Calculated properties

At the r2SCAN level, the tetragonal LaRhSi3 (100) surface (I4mm) (d_slab = 10.6 Å) shows a density of electronic states g(E) within roughly 0.2 eV on either side of the Fermi level of 0.346 states/eV per atom.
According to PBEsol, the orthorhombic Pd4Ni2Si3 (010) surface (Amm2) (d_slab = 21.2 Å) has a density of electronic states g(E) within roughly 0.2 eV on either side of the Fermi level of 0.260 states/eV per atom.
At the LDA level, the hexagonal WP (11-20) surface (P-6m2) (d_slab = 9.6 Å) shows a density of electronic states g(E) within roughly 0.2 eV on either side of the Fermi level of 0.736 states/eV per atom.
At the PBEsol level, the monoclinic Mg2Zn (001) surface (C2/m) (d_slab = 14.2 Å) (remark: doubtful: the k-mesh, or the interpolation on it, may be too coarse) shows a density of electronic states g(E) within roughly 0.2 eV on either side of the Fermi level of 0.410 states/eV per atom.